## MnFe2Co8Ni (Cmm2), (010) surface, 5.2 Å film
PBEsol results
net spin moment: 1.97 μ_B/atom

## HfTi2N3 (P4/nmm), C substituting for N (next to 6 Ti), 1 in 24
HSE06 results
remark: doubtful: it includes the strain energy of another functional's geometry
ΔE_sub: 1.22 eV

## YbNiC2 (No. 38), neutral Yb vacancy defect, 32-atom cell
PBEsol results
avg. 1NN radial relaxation around the defect (+ outward, − inward): 0.013 angstrom
maximum host-atom displacement: 0.053 angstrom

## HfZrS2Se2, Bi substituting for Zr in a sheet, 25% Bi
HSE06 results
computed largest spacing between adjacent energy levels near the Fermi level: 1.872 eV
computed ε(lowest unoccupied) − ε(highest occupied): 0.000 eV